* CaMnF₆ (#149), Sr-on-Ca substitution, site fraction 1/6: AK13 total magnetization of the cell 18 μ_B, highest spin magnetic moment among all atomic sites 2.869 μ_B